r2SCAN+D4 run on (PCl3)(POCl3) (space group P-1) finished: mass density = 1.99 g cm⁻³, energy relative to competing phases = 14 meV atom⁻¹
DFT-r2SCAN run on CeBeN₂ (space group I4̄2d) finished: average volume per atom = 11 Å³/atom